Simulation summary

Task: estimate the r2SCAN result for Ta4BeAl (P4/mcc).
Answer: net magnetic moment 0.0 μB/atom

Task: estimate the HSEsol result for Au<sub>3</sub>Bi<sub>4</sub>La<sub>3</sub> (I-43d).
Answer: net magnetic moment 0.0 μB/atom